Simulation summary

Q: What does harmonic transition-state theory on optB88-vdW//rev-vdW-DF2 give for the reaction Al(N(CH3)2)F2* → AlF2* + N(CH3)2* on Al-terminated Al3Ta(110) (remark: the same calculation in rev-vdW-DF2 missed its lab check on barriers)?
A: The log10 of the forward rate constant in s⁻¹ (200 °C) is 1.5, the log10 of the forward rate constant in s⁻¹ (300 °C) is 3.6, the log10 of the forward rate constant in s⁻¹ (400 °C) is 5.0, the log10 of the backward rate constant in s⁻¹ (300 °C, per site at unit coverages) is 9.7 and the log10 of the reaction probability per collision from the gas (300 °C) is 0.0.

Task: estimate the harmonic transition-state theory on RPBE//rev-vdW-DF2 result for the loss of one N atom from adsorbed HCN to the Cu(111) surface, leaving CH* and N* (remark: the reactant is unbound in this method, so this means little).
Answer: log10 of the forward rate constant in s⁻¹ (200 °C) -16.4, log10 of the forward rate constant in s⁻¹ (300 °C) -11.7 and log10 of the forward rate constant in s⁻¹ (400 °C) -8.4

Task: estimate the harmonic transition-state theory on RPBE//rev-vdW-DF2 result for dissociation of adsorbed OSiO into SiO* and O* on Si-terminated NbSi<sub>2</sub>(10-12) (remark: the surface itself rearranges; the barrier may be too low, as DFT didn't follow the whole path).
Answer: log10 of the forward rate constant in s⁻¹ (200 °C) 7.5, log10 of the forward rate constant in s⁻¹ (300 °C) 8.4, log10 of the forward rate constant in s⁻¹ (400 °C) 9.1 and log10 of the backward rate constant in s⁻¹ (300 °C, per site at unit coverages) 6.4

Q: What does harmonic transition-state theory on RPBE//rev-vdW-DF2 give for the reaction MoHCp2* → MoCp2* + H* on Mo(110)?
A: The log10 of the forward rate constant in s⁻¹ (200 °C) is 11.9, the log10 of the forward rate constant in s⁻¹ (300 °C) is 12.1, the log10 of the forward rate constant in s⁻¹ (400 °C) is 12.2 and the log10 of the backward rate constant in s⁻¹ (300 °C, per site at unit coverages) is 11.0.